Computed values

Formula & Space group & Functional & Result \\
\hline
Li3AsO4 & I-42m & PET-OMat-S (machine-learned potential) & incompressibility 66 GPa \\
Na2InGaSe4 & I-4 & WC & volume per atom 28.4 Å³ per atom \\